Calculated properties

## Ru1 Ti3 Zn2, (101) film, approximately 9 Å thick, {310} in cubic notation, with zirconium replacing the outermost titanium
PBEsol results
average nearest-neighbor distance ⟨d$_{NN}$⟩: 2.625 Å
thickness between the outermost atoms: 8.055 Å
substituent–host nearest-neighbor distance in the film: 2.588 Å

## Pd3 Sb2(010) surface [Ibam], d$_{slab}$ = 21.7 Å
r²SCAN results
average nearest-neighbor distance ⟨d$_{NN}$⟩: 2.643 Å
extent of the slab's atomic coordinates along the surface normal: 19.63 Å
shortest interatomic distance d$_{min}$: 2.617 Å

## Mo4 Rh5 Zn1(101) surface [P4/mmm], d$_{slab}$ = 5.4 Å
r²SCAN results
average nearest-neighbor distance ⟨d$_{NN}$⟩: 2.558 Å
extent of the slab's atomic coordinates along the surface normal: 4.821 Å
shortest interatomic distance d$_{min}$: 2.444 Å

## Au1 S2 Tl1(100) surface [P4/mbm], d$_{slab}$ = 3.7 Å
HSE06 results
average nearest-neighbor distance ⟨d$_{NN}$⟩: 2.555 Å
extent of the slab's atomic coordinates along the surface normal: 1.656 Å
shortest interatomic distance d$_{min}$: 2.350 Å